Calculated properties

We ran MS2 on an ultrathin sheet of GeSe and found that its electron affinity χ is 3.32 eV.

When the (11-20) facet of trigonal MgZnO$_2$ (P3m1) (d$_{slab}$ = 6.5 Å) is calculated with SevenNet-l3i5 (machine-learned potential), the surface energy is 1.09 J/m².